Calculated properties

formula & system & theory & remark & result \\
\hline
amorphous SiO$_2$ with a free OH density of 1.4 nm⁻² & etch step (*O)SiF3 + HF(g) + NH3(g) → *OH + NH3(g) + SiF4(g) (HF breaking the last Si-O back bond, with NH3 as the proton's relay; once the site has reacted with 2 HF), initial d(Si-F) = 1.56, 1.57, 1.58 Å and d(Si-O) = 1.59 Å at the reacting Si, 1.59 Å bond broken, cell area 1.45 nm² & r²SCAN+rVV10 & not checked against measurements; one patch of a glass that a learned potential made; one site of one small amorphous model; the surface is metastable, as it has a lower form & pre-reaction coadsorption energy of the two molecules (negative values indicate binding) -1.43 eV; ΔE$_{rxn}$ with reactants and products at infinite separation -0.04 eV; overall reaction energy at the best site identified (reactants and products both separated) -0.12 eV; ΔE$_{rxn}$ from isolated reactants to adsorbed products (before desorption) -1.28 eV; energy required to desorb both gaseous products 1.25 eV \\
amorphous Si$_3$N$_4$ surface with 4.3 F/nm² and 4.3 NH/nm² & etch step (*N)2(*NH)SiF + HF(g) + HF(g) → (*N)(*NH)SiF2 + *NH + HF(g) (HF breaking the Si-N back bond (to *N), with a second HF as the proton's relay), cleavage of the 1.80 Å bond of the Si initially coordinated by F at 1.59 Å and N at 1.69, 1.80 and 1.84 Å, cell area 1.16 nm² & rev-vdW-DF2//r²SCAN+rVV10 & not checked against measurements; one patch of a glass that a learned potential made; one site of one small amorphous model; the surface is metastable, as it has a lower form & pre-reaction coadsorption energy of the two molecules (negative values indicate binding) -1.09 eV; overall reaction energy at the best site identified (reactants and products both separated) -1.93 eV \\